Computed values

crystal; case; functional; remark; result
clean (10-10) surface of GaN; F atom (bonded to Xe) of intact adsorbed XeF2, coverage 1.01 per nm²; r2SCAN ΔSCF on r2SCAN+rVV10 geometries; "not checked against measurements; at best metastable, as a reacted form is lower"; initial-state contribution to the F 1s core-level shift relative to F bonded to Xe in gas-phase XeF2 0.68 eV
amorphous Ga-Zn-O with Ga:Zn = 1:1; O atom (bonded to 2 Ga and 2 Zn at 1.92 to 2.35 Å), defect-free, quenched sample 5; HSE06 on r2SCAN geometries; "such values missed their lab check; a learned potential made the glass"; ¹⁷O NMR quadrupolar coupling parameter C_Q -2.28 MHz